First-principles data

We ran r²SCAN with a full core hole on an O atom (neighbours Ga at 1.83 Å (which has 4 O), In at 2.07 Å (6 O), In at 2.19 Å (5 O)) in amorphous In-Ga-Zn-O (In:Ga:Zn = 2:3:1) (non-defective cell, melt-quench realization 6, spectrum broadened by 1 eV, photon energies calibrated using the experimental ZnO peak) (remark: such values missed their lab check; a learned potential made the glass) and found that its E_peak (O K-edge XAS, peak 5 of 5) is 544.5 eV.
We ran r²SCAN with a full core hole on an O atom (neighbours In at 2.04 Å (which has 5 O), In at 2.08 Å (5 O), In at 2.20 Å (6 O)) in amorphous indium-zinc oxide (5:1 In:Zn) (non-defective cell, melt-quench realization 5, spectrum broadened by 1 eV, photon energies calibrated using the experimental ZnO peak) (remark: such values missed their lab check; a learned potential made the glass) and found that its E_peak (O K-edge XAS, peak 5 of 5) is 547.0 eV.